## substitutional V on the Pd site in amorphous Pd80Si20, site-averaged
r²SCAN results
remark: not checked against measurements; a learned potential made the glass; some hops differ from the host atom's; sites were chosen for an easy hop of the host's atom
binding energy to a neighboring Pd vacancy (positive = attractive): -0.09 eV